monoclinic In4TeSeS2 [#8] | PBE+D3(BJ) (remark: without LO-TO splitting) | top optical phonon 279 cm-1
TaNbCl8 [C2] | DFT (r2SCAN) | mean electron mass 2.31 m_e
calcite-type ScBO3 [R-3c] | DFT (PBE) | computed widest gap near the Fermi level 4.295 eV | computed gap between filled and empty levels 4.295 eV
indium arsenide, film, in (110) orientation,, about 11 Å thick | HSE06@PBE | electron affinity 4.13 eV
tetragonal sodium borohydride [#137] | PBE0@PBE | computed widest gap near the Fermi level 8.233 eV | computed gap between filled and empty levels 8.233 eV
trigonal SiGe3 (11-20) [#156], 4.0 Å film, hydrogen-capped | DFT (r2SCAN) (remark: doubtful: it includes the strain energy of another functional's geometry) | surface energy relative to the bulk and H2 molecules 0.280 J/m²
rhombohedral MgCdTi2O6 [#146], neutral Ti monovacancy (site 2 of 2), 40-atom cell, from the pure elements | DFT (PBEsol) | defect formation energy 15.05 eV
NiAs-type SnCu [P63/mmc], (10-10) surface, 10.6 Å film | WC (remark: doubtful: it includes the strain energy of another functional's geometry) | surface energy 1.17 J/m2
fluorite-type nickel disilicide | PW91 | density of states within about 0.2 eV of the Fermi level 0.292 states/eV per atom | mean Fermi velocity 6.827 10⁵ m/s
PbSn3O4, substitutional Cu impurity at the Pb site in a sheet, 1 in 4 | DFT (PBEsol) | lattice constant a 5.378 Å | height between the outermost atoms 2.822 Å | mean distance from the doped site to its 4 nearest neighbours 1.925 Å | change in area per atom -0.936 %
Co [Fm-3m], (110) surface, 7.3 Å film | DFT (PBEsol) | surface energy 2.88 J/m2; vs lab value: Co (Fm-3m): mean surface energy = 2.282 J/m² (high temperature, near melting point)
orthorhombic SnSi3 (100) [#31], 4.0 Å film, hydrogen-capped | HSE06@PBE | electron affinity 2.74 eV
rhombohedral InGaSe2 [#160], 2D sheet, 2 layers | DFT (LDA) | cleavage energy 0.24 J/m2
monoclinic Al4PAs3 [#8], neutral As monovacancy (site 4 of 4), 32-atom cell | revPBE+D3(BJ) (remark: doubtful) | net spin moment of the cell 0.333 μB | largest spin moment on one atom 0.031 μB
tetragonal HfThSi2O8 [#119] | DFT (r2SCAN) | energy of formation -3.47 eV/atom
cubic VPtSi (110) [#216], 6.2 Å film | RPBE (remark: doubtful) | work function 4.23 eV
tetragonal HgMgS2 [#123] | DFT (PBE) | density of states within about 0.2 eV of the Fermi level 0.215 states/eV per atom | mean Fermi velocity 5.548 10⁵ m/s
orthorhombic SiGe (100) [#51], 9.8 Å film, hydrogen-capped | DFT (PBE) | computed band gap 1.10 eV; vs lab value: Si0.5Ge0.5 (alloy, amorphous): optical gap = 1.45 eV (film, hydrogenated a-Si,Ge:H, about 50 at.% Ge, glow discharge, Tauc plot)
rhombohedral perovskite lanthanum aluminate, neutral La monovacancy, 40-atom cell | DFT (PBEsol) (remark: doubtful: the moment doesn't fit the electron count, so bands are partly filled on this k-mesh) | net spin moment of the cell 1.484 μB | largest spin moment on one atom 0.062 μB
MnP2SnSe5S, 2D sheet | DFT (r2SCAN) | ionization energy 5.10 eV
rhombohedral indium monoselenide [#160], 2D sheet, 2 layers | PET-MAD-S 1.6+D3(BJ) (machine-learned potential) | cleavage energy 0.31 J/m2
cubic ZnCdIn4O8 [#216] | DFT (LDA) (remark: doubtful) | hole mass (harmonic mean over directions) 1.634 m_e
hexagonal silicon carbide (10-10) [#194], 7.4 Å film | PBE+D3 | density of states within about 0.2 eV of the Fermi level 0.425 states/eV per atom
TaW2 [Fmmm], (001) surface, 20.3 Å film | DFT (PBEsol) | mean distance to the nearest neighbour 2.719 Å | distance between the film's outermost nuclei 17.93 Å | shortest distance between two atoms 2.704 Å